First-principles data

Crystal	Symmetry	Case	Theory	Remark	Result
rhombohedral VCu3Te3S	R3m, No. 160	self-trapped hole (STH)	r²SCAN	no self-trapped carrier was found	EST 0.00 eV
monoclinic TaMg2N3	C2/m, No. 12	Ta_i	r2SCAN with HSE06 band edges	further charges may be stable	(+4/+5) transition level above the valence band 2.08 eV; (+4/+5) transition level below the conduction band 0.06 eV; (+3/+4) transition level above the valence band 2.10 eV; (+3/+4) transition level below the conduction band 0.04 eV; (+2/+3) triple donor level above the valence band 2.11 eV; (+2/+3) triple donor level below the conduction band 0.02 eV
m-HfO2	-	V_Hf–Sn_Hf center	HSE06	the host may rearrange around Sn_Hf–v_Hf(-2); Sn_Hf–v_Hf can rearrange into a lower defect	metastable (−3/−2) triple acceptor level above the valence band 2.34 eV; metastable (−3/−2) triple acceptor level below the conduction band 3.34 eV
rhombohedral CsBrF6 (14-50) surface	R-3, No. 148	top layer 2 F (out of CsBrF6), then CsBrF4 (out of CsBrF6) and CsBrF6, from the bulk band edges	r²SCAN	-	ionization potential 8.31 eV
B19 IrMo (100) surface	Pmma, No. 51	top layer IrMo, then IrMo	r²SCAN	-	perpendicular relaxation of the outermost molybdenum atoms away from the slab's central plane -0.11 Å; perpendicular relaxation of the outermost iridium atoms away from the slab's central plane -0.05 Å
B2 RhAl	Pm-3m	(111) surface, ending in half a plane of Rh over Al	r²SCAN	-	half the trace of the surface stress tensor (tensile positive) 2.3 N/m
wurtzite GaSb	P63mc, No. 186	Sb_i	HSE06	-	(0/+1) donor level above the valence band 0.36 eV; (0/+1) donor level below the conduction band 0.38 eV; (−1/0) acceptor level above the valence band 0.73 eV; (−1/0) acceptor level below the conduction band 0.01 eV
β-Ca2SiO4 (001) surface	P21/c, No. 14	top layer CaO, then O	r²SCAN	-	perpendicular relaxation of the outermost oxygen atoms away from the slab's central plane -0.25 Å; perpendicular relaxation of the outermost calcium atoms away from the slab's central plane -0.22 Å